Ga2Al2AsSb3 (R3m) was studied in LDA, where its elastic constant C13 equals 29.72 GPa, its elastic constant C33 equals 120.7 GPa, its elastic constant C44 equals 31.06 GPa, its Poisson's ratio (Hill average) equals 0.253, its Vickers hardness (empirical estimate) equals 5.353 GPa and its longitudinal speed of sound in a polycrystal equals 4.651 km/s.

Pt2CuIn (P4/mmm) was studied in PBE, where its density of states within about 0.2 eV of the Fermi level equals 0.254 states/eV per atom and its mean Fermi velocity equals 6.140 10⁵ m/s.

the tantalum niobium vanadium nitride Ta3Nb2VN6 (P-6) (+1% [0001] uniaxial strain, lateral dimensions fixed) was studied in PBE, where its mean distance to the nearest neighbour equals 2.078 Å, its shortest distance from N to its first shell of neighbours equals 2.036 Å and its longest distance from N to its first shell of neighbours equals 2.183 Å.

the chromium vanadium telluride CrVTe4 (Imma) (pressurized to 2 GPa) was studied in HSE06, where its largest spin moment on one atom equals 3.177 μB.

Within PBEsol, the barium scandium titanium oxide BaSc2TiO6 (Imm2) is found to have a lattice constant a of 5.952 Å, a lattice constant b of 7.724 Å, a lattice constant c of 5.468 Å, a density of 4.903 g/cm³ and a mean distance to the nearest neighbour of 1.981 Å.

Within PBE0@PBE, the tungsten molybdenum sulfide WMo2S6 (Cm) (+3% (001) biaxial strain) is found to have a computed smallest direct gap of 1.504 eV.

Ag2AuSn intermetallic (P3m1) (+1% (0001) biaxial strain) was studied in vdW-DF-cx (remark: doubtful), where its density of states within about 0.2 eV of the Fermi level equals 0.305 states/eV per atom.

ordered Cd0.5Zn0.5O (Pmc21) (+0.75% (010) biaxial strain) was studied in PBE+D3(BJ), where its volume equals 14.3 Å³/atom.